{"compound": "Pb₄SnSe₃Te₂", "space_group": "R3m", "system": "+1.5% biaxial strain parallel to (112̄0), zero out-of-plane strain", "method": "DFT-r2SCAN", "remark": "doubtful: the cells may differ in a second way, such as a distortion that only some of them made, so their differences needn't come from the stated change", "shortest Sn–neighbor distance in the first coordination shell [Å]": 2.824, "maximum first-shell Sn–neighbour separation r_max [Å]": 3.421}